Simulation summary

Crystal, Space group, Theory, Remark, Result
PtS, P42/mmc, PET-OMAD-S (machine-learned potential), -, C44 26.38 GPa; ν_VRH 0.399; polycrystalline P-wave velocity 4.110 km s⁻¹; S-wave velocity of the polycrystalline material 1.683 km s⁻¹; θ_D from elastic constants 215.3 K
Au2AgSn, P4/mmm, MACE-MPA-0 (machine-learned potential), -, C44 17.03 GPa; ν_VRH 0.428
Ga2AlN2P, "P3m1, #156", PET-OMAD-S (machine-learned potential), -, C44 62.78 GPa; ν_VRH 0.293; calculated Vickers hardness (empirical relation) 9.642 GPa; polycrystalline P-wave velocity 6.915 km s⁻¹; S-wave velocity of the polycrystalline material 3.739 km s⁻¹; θ_D from elastic constants 519.7 K
ZnPbP2, "P-4m2, #115", DFT (PBEsol), -, C44 44.34 GPa; ν_VRH 0.284; polycrystalline P-wave velocity 4.277 km s⁻¹; S-wave velocity of the polycrystalline material 2.351 km s⁻¹; θ_D from elastic constants 272.4 K
Ge3C, "R3m, #160", PET-OMAD-S (machine-learned potential), -, C44 49.80 GPa; ν_VRH 0.273; calculated Vickers hardness (empirical relation) 7.694 GPa; polycrystalline P-wave velocity 5.373 km s⁻¹; S-wave velocity of the polycrystalline material 3.004 km s⁻¹; θ_D from elastic constants 387.9 K
CaNi4AsP2, P4/mmm, PET-OMat-S (machine-learned potential), -, C44 68.46 GPa; ν_VRH 0.299; polycrystalline P-wave velocity 5.762 km s⁻¹; S-wave velocity of the polycrystalline material 3.086 km s⁻¹; θ_D from elastic constants 425.6 K
Sr2CuZn, "R3m, #160", MACE-MPA-0 (machine-learned potential), -, C44 8.27 GPa; ν_VRH 0.273; polycrystalline P-wave velocity 3.025 km s⁻¹; S-wave velocity of the polycrystalline material 1.690 km s⁻¹; θ_D from elastic constants 173.7 K
Lu4CNO2, "I4/mmm, #139", MACE-MPA-0 (machine-learned potential), -, C44 101.7 GPa; ν_VRH 0.216; polycrystalline P-wave velocity 5.051 km s⁻¹; S-wave velocity of the polycrystalline material 3.040 km s⁻¹; θ_D from elastic constants 419.7 K
PtCu2In, "I-4m2, #119", SevenNet-0 (machine-learned potential), -, C44 35.08 GPa; ν_VRH 0.410
K3OBr, "Pm-3m, #221", DFT (PBEsol), -, C44 10.84 GPa; ν_VRH 0.236; polycrystalline P-wave velocity 3.986 km s⁻¹; S-wave velocity of the polycrystalline material 2.344 km s⁻¹; θ_D from elastic constants 255.6 K
TiCu2Al, "P4mm, #99", MACE-MPA-0 (machine-learned potential), -, C44 96.69 GPa; ν_VRH 0.322; polycrystalline P-wave velocity 5.704 km s⁻¹; S-wave velocity of the polycrystalline material 2.925 km s⁻¹; θ_D from elastic constants 405.2 K
NaRb2TlBr6, R-3, SevenNet-0 (machine-learned potential), doubtful: the cell is unstable against strain in DFT, C44 6.16 GPa; ν_VRH 0.325; polycrystalline P-wave velocity 2.331 km s⁻¹; S-wave velocity of the polycrystalline material 1.187 km s⁻¹; θ_D from elastic constants 119.3 K